First-principles data

r²SCAN gives Ce3 Mn2 N6 (I4/mmm, #139) a maximum local magnetic moment of 2.44 Bohr magnetons, a μ_0M_s of 0.00 T, an absolute spin polarisation at the Fermi level of 0.0 % and an energy of the lowest non-ferromagnetic order relative to the ferromagnetic state of -177 meV per magnetic atom.
GGA-PBE predicts that V2CAs MAX phase has a density ρ of 6.58 g/cm3, an E_hull (compound itself excluded from the hull) of -23 meV atom⁻¹, an E_coh of 5.94 eV per atom and a total DOS at the Fermi energy of 0.70 per eV per atom. Experimentally, it has a density of 6.63 g/cm³ (theoretical density from lattice parameters).
RPBE against the same mixture gives I6 Pt1 Tl2 (P4/mnc, #128) (compare: mixture) a RPBE formation energy with respect to the mixture of competing phases of -3 meV atom⁻¹.
r²SCAN gives ZrCo3B2 (P6/mmm) a shear elastic modulus of 145 GPa and a Young modulus of 367 GPa.
r²SCAN+rVV10 predicts that Ga2 Se2 Sn1 Te1 (P3m1, #156) has a density ρ of 5.22 g/cm3, an E_hull (compound itself excluded from the hull) of 85 meV atom⁻¹ and an E_coh of 3.37 eV per atom.
r²SCAN gives Co2H (Pnnm) a net spin moment of 1.11 μ_B/atom.
r²SCAN predicts that CuFe3O6 (R-3) has a formation enthalpy of -1.41 eV per atom.
r²SCAN+rVV10 gives F12 Pd1 Sb2 (R-3, #148) a density ρ of 4.80 g/cm3, an E_hull (compound itself excluded from the hull) of -49 meV atom⁻¹ and an E_coh of 3.66 eV per atom.